Q: What does optB88-vdW give for InAg (No. 194)?
A: The formation energy per atom is 0.02 eV atom⁻¹.

Q: What does GGA-PBEsol give for ordered In₂S₂.₅Te₀.₅ (No. 12)?
A: The lowest Γ-point phonon frequency excluding acoustic modes (imaginary reported as negative) is -44.69 cm⁻¹.

Task: estimate the rev-vdW-DF2 result for ordered Ba₀.₅Sr₀.₂₅Ca₀.₂₅ (No. 35) (remark: doubtful).
Answer: average band velocity magnitude at E_F 2.217 10⁵ m/s

Q: What does r²SCAN give for Cd₄Hg₂SSe₅ (No. 156)?
A: The electron effective mass m* is 0.05 m_0.

Task: estimate the HLE17 result for GaAl₂As₂P (No. 119).
Answer: calculated energy gap 1.96 eV

Q: What does r2SCAN+D3(BJ)-ATM give for vacancy-ordered double perovskite Cs₂HfCl₆?
A: The max. Γ phonon freq. (computed cell) is 328.4 cm⁻¹.

Q: What does GGA-PBEsol give for ScNi4Pb (Cmmm)?
A: The bulk elastic modulus is 147 GPa.

Q: What does HISS give for ordered BaAl₁.₅Ga₀.₅Te₄ (No. 111)?
A: The calculated energy gap is 2.34 eV.

Task: estimate the optB88-vdW result for LuSbI6 (C2) (-1% biaxial strain in the (001) plane).
Answer: strain energy E_s 0.946 meV per atom and mean in-plane normal stress in the tension-positive convention -0.335 GPa

Task: estimate the PET-MAD-S 1.6 (machine-learned potential) result for Ba₄ClF₇ (No. 6).
Answer: bulk elastic modulus 34 GPa

Task: estimate the GGA-PBEsol result for W₃VN₄ (No. 156).
Answer: lowest Γ-point phonon frequency excluding acoustic modes (imaginary reported as negative) 33.86 cm⁻¹

Q: What does PET-OMAD-S (machine-learned potential) give for ordered AlP₀.₂Sb₀.₈ (No. 82) (biaxially strained by -1.2% in the (001) plane)?
A: The cell volume per atom is 26.7 A^3/atom.